{"formula": "AgGa", "sg": "#166", "xc": "r2SCAN", "interband contribution to ε2 at 0.5 eV": 97, "interband contribution to ε2 at 0.75 eV": 67, "interband contribution to ε2 at 1 eV": 52, "interband contribution to ε2 at 1.25 eV": 38, "interband contribution to ε2 at 1.5 eV": 30, "interband contribution to ε2 at 2 eV": 19}
{"formula": "Zr6MnTe2", "sg": "#189", "xc": "r2SCAN", "n(Te 5p) per atom summed over filled states": 4.2, "Te 5p-band center vs. EF (occupied states) [eV]": -5.11}